Calculated properties

phosphorus substituted for scandium at the coincidence-site-lattice (CSL) interface of Al3Sc(111) and Ru(0001), interfacial solute density of one atom per 0.87 nm², 3:13 surface cells in coincidence at 16.1°, ruthenium layer strained by 2.7% and 2.7% by DFT (r2SCAN) (remark: not checked against measurements; an idealized interface, with no sites tried inside the Ru; the conductor would break within itself first) -> fracture-surface segregation energy of a substitutional solute relative to bulk Al3Sc, solute on the Al3Sc side (negative if bound) -1.15 eV